{"compound": "CsTlSe", "space_group": "P4/nmm", "method": "HSE06", "calculated Eg [eV]": 1.59}